First-principles data

## amorphous Ta₃N₅ network, reaction Ta-N + CH3OH → Ta-OCH3 + H-N of one molecule with one Ta-N bond, at one 2.11 Å bond picked for a low transition state, with the attacked Ta bonded to 6 N, and the leaving N to 4 Ta at angles of 95°, 119° and 148° to the bond, with the molecule beside it, before it reacts
r2SCAN+rVV10 results
remark: a learned potential made the glass; other bonds change too
net atomic charge on the attacked Ta (Bader): 2.65 e
Bader effective charge of the departing N atom: -1.48 e
partial charge (Bader) on the molecule's O: -1.23 e
transferred-H Bader charge: 0.63 e